We ran HSE06@PBE on Br2 K1 P1 Pb2 (P-6m2) (at a pressure of 2 GPa) and found that its calculated smallest direct gap is 0.771 eV.
We ran r2SCAN meta-GGA on Co2 Ni1 Ru1 Si8 (C2/m) (biaxially strained by +2% in the (100) plane) and found that its calculated energy gap is 0.00 eV.
When TiNbRu2 (P4/mmm) is calculated with WC, the calculated energy gap is 0.00 eV.
When ordered Sn0.25Si0.5Ge0.25O2 (C2) (uniaxial [010] strain of +3.6%) is calculated with r2SCAN meta-GGA, the lowest zone-center optical phonon frequency (negative if imaginary) is 65.52 cm-1.